bare a-InGaZnO₄ surface, surface Ga atom (bonded to H and 3 O; 1.9 Å below the adsorbate-free surface's top heavy atom) beside reacted SiH3(NMe2) (split into C2H8NSi (on O and Zn) and H (on Ga)), surface coverage 0.86 nm⁻² | PBEsol ΔSCF on r²SCAN+rVV10 geometries (remark: its lab check passed, but had no case like this; one small patch, and a learned potential made the glass; its calibration, in a metal, may not carry over; other products may be lower) | Ga 2p3/2 XPS binding energy referred to the vacuum level of the surface before adsorption and calibrated to a single measured peak 1122.74 eV